Q: What does DFT (PBEsol) give for N-site P (P_{N}) in hexagonal Mo₂CrCN₂ (space group P6̄m2) (1 in every 8 substituted)?
A: The energy of substitution is 1.34 eV.

Q: What does DFT (PBEsol) give for the (100) surface of Ga5NAs4 (space group Imm2) (7.7 Å film)?
A: The E_vac − E_VBM is 5.25 eV.

Task: estimate the EAM (force field) result for orthorhombic CuAu₃Ag₃ (space group Imm2).
Answer: Debye temperature from elastic wave velocities 209.5 K

Q: What does r2SCAN+rVV10 give for InGaAl2O6 (space group R-3)?
A: The calculated widest DOS gap near the Fermi level E_F is 3.991 eV and the calculated HOMO-LUMO energy gap ΔE_HL is 3.991 eV.

Task: estimate the DFT (PBEsol) result for a (110) slab of tetragonal In₂AsSb (space group I4̄2d) (t_film = 6.7 Å).
Answer: E_vac − E_VBM 4.74 eV

Task: estimate the HSEsol result for tetragonal V₂LaSi₂C (space group P4/mmm).
Answer: DOS within ~0.4 eV of E_F 0.393 states/eV per atom

Task: estimate the DFT (r2SCAN) result for a neutral Te-on-Y antisite (next to 3 Se and 3 Te) in Y8ZnTe4Se3 (space group R-3m) (32-atom cell).
Answer: mean radial displacement of the defect's first coordination shell (positive outward) 0.320 Å and maximum atomic displacement in the host lattice 0.654 Å

Q: What does DFT (PBEsol) give for Cd substituting for Hf in monoclinic HfO2 (space group P21/c) (12.5% Cd)?
A: The total magnetization of the cell is 2 Bohr magnetons and the largest local magnetic moment (spin contribution) is 0.358 Bohr magnetons.

Q: What does hybrid DFT (HSE06) give for Ga substituting for Nb (4-fold site) in Nb3Si2 (space group P4/mbm) (1 in 18)?
A: The energy of substitution is 1.25 eV.

Q: What does DFT (PBEsol) give for neutral interstitial Zn (Znᵢ) in hexagonal Zn₃Ir₂Ti₃ (space group P6̄2m) (24 atoms/cell)?
A: The DOS within ~0.4 eV of E_F is 0.570 states/eV per atom.

Task: estimate the DFT-LDA result for monoclinic Cr₇Se₈ (space group C2/m).
Answer: DOS within ~0.4 eV of E_F 0.609 states/eV per atom, degree of spin polarisation around E_F 6.69 % and largest local magnetic moment (spin contribution) 3.248 Bohr magnetons

Task: estimate the DFT (r2SCAN) result for a (110) slab of cubic AlPtCoMn (space group F4̄3m) (t_film = 6.3 Å).
Answer: WF 4.70 eV

Task: estimate the vdW-DF2 result for Cl substituting for O (site 1 of 4) in LaCrO4 (space group P21/c) (1 in 16) (remark: doubtful: it includes the strain energy of another functional's geometry).
Answer: energy of substitution 2.01 eV

Q: What does DFT (r2SCAN) give for a (100) slab of monoclinic InAgRbCl₆ (space group C2) (t_film = 10.4 Å)?
A: The surface energy σ is 0.14 J/m².

Task: estimate the DFT (r2SCAN) result for a (110) slab of monoclinic Ag₂Ca₃Ba₂ (space group C2/m) (t_film = 8.4 Å).
Answer: average distance from each atom to its closest neighbor 3.160 Å, film thickness (nucleus to nucleus) 6.672 Å and minimum distance between any two atoms 3.073 Å

Task: estimate the hybrid DFT (HSE06) result for neutral antisite Mo on the vanadium sublattice (Mo_{V}) in tetragonal Mo₅VTi₂ (space group I4/mmm) (32-site supercell, all Δμ = 0 relative to the elemental phases) (remark: doubtful: it includes the strain energy of another functional's geometry).
Answer: formation energy E_f -0.26 eV

Q: What does PBEsol+DMFT give for neutral antisite Hf on the Mg sublattice (Hf_{Mg}) in cubic Fe₄HfMg (space group F4̄3m) (24 atoms/cell)?
A: The largest long-lived d-shell local moment in the paramagnetic state is 0.906 Bohr magnetons and the largest instantaneous d-shell magnetic moment is 1.971 Bohr magnetons.

Task: estimate the PET-MAD-S 1.6 (machine-learned potential) result for tetragonal RuBaPF (space group P4/nmm) (remark: without LO-TO splitting).
Answer: highest Γ-point phonon frequency 361 1/cm

Q: What does AM05 give for a neutral Sr vacancy (4-fold site) in Sr5Ag3 (space group Fmmm) (32-atom cell)?
A: The DOS within ~0.4 eV of E_F is 0.670 states/eV per atom.

Q: What does MACE-MPA-0 (machine-learned potential) give for tetragonal CoFe₄Zr₅ (space group P4/mmm)?
A: The elastic modulus C44 is 37.89 GPa, the Poisson's ratio from the Hill-averaged bulk and shear moduli is 0.328, the speed of sound (longitudinal, polycrystalline) is 5.066 km/s, the polycrystalline transverse sound velocity is 2.562 km/s and the Debye temperature from elastic wave velocities is 338.9 K.

Q: What does rev-vdW-DF2 give for Zn at the B position (site 1 of 3) in orthorhombic AlBN₂ (space group Imm2) (doped with 25% zinc) (remark: doubtful)?
A: The calculated widest DOS gap near the Fermi level E_F is 1.591 eV.

Q: What does PBEsol+SOC give for tetragonal HoNaRb₂F₆ (space group I4/m) (remark: doubtful)?
A: The largest local magnetic moment (spin contribution) is 3.748 Bohr magnetons and the largest magnitude of the atomic orbital moment μ_L is 3.047 Bohr magnetons.

Task: estimate the MACE-MPA-0 (machine-learned potential) result for the (001) surface of Ni3In4 (space group C2/m) (9.8 Å film).
Answer: surface energy σ 0.88 J/m²

Q: What does DFT (PBEsol) give for monoclinic Sn₂NiCu₂Au (space group C2/m)?
A: The DOS within ~0.4 eV of E_F is 0.351 states/eV per atom, the G_H is 43.70 GPa, the Hill Young's modulus E_H is 117.5 GPa, the Poisson's ratio from the Hill-averaged bulk and shear moduli is 0.344, the speed of sound (longitudinal, polycrystalline) is 4.142 km/s and the polycrystalline transverse sound velocity is 2.019 km/s.

Task: estimate the DFT (r2SCAN) result for a (001) slab of cubic CuBaAs (space group P2₁3) (t_film = 6.6 Å).
Answer: calculated band gap 0.88 eV

Task: estimate the hybrid DFT (HSE06) result for a (010) slab of orthorhombic VTi₂Si₂Ge (space group Cmmm) (t_film = 12.8 Å).
Answer: DOS within ~0.2 eV of E_F 0.382 states/eV per atom

Q: What does DFT-LDA give for a (010) slab of orthorhombic Mo₄Nb (space group Fmmm) (t_film = 4.5 Å)?
A: The WF is 4.42 eV.

Q: What does DFT (PBEsol) give for Sn-site Ta (Ta_{Sn}) in hexagonal SnTi₃ (1 in every 6 substituted)?
A: The DOS within ~0.4 eV of E_F is 1.202 states/eV per atom.

Q: What does MACE-MPA-0 (machine-learned potential) give for a neutral Sb vacancy (site 5 of 7) in In7GaAsSb7 (space group Cm) (48-atom cell, from the pure elements)?
A: The formation energy E_f is 1.63 eV.

Q: What does PBEsol+D3(BJ) give for SrS3 (space group Aea2)?
A: The calculated widest DOS gap near the Fermi level E_F is 0.717 eV and the calculated HOMO-LUMO energy gap ΔE_HL is 0.717 eV.

Task: estimate the HISS result for a neutral Zr monovacancy (V_{Zr}) (site 1 of 2) in tetragonal Ti₂Zr₃N₅ (space group I4/mmm) (50 atoms/cell).
Answer: DOS within ~0.4 eV of E_F 0.252 states/eV per atom

Task: estimate the hybrid DFT (HSE06) result for Cu-site Ni (Ni_{Cu}) in tetragonal BiCuAu₅ (space group P4/mmm) (1 in every 4 substituted).
Answer: DOS within ~0.4 eV of E_F 0.305 states/eV per atom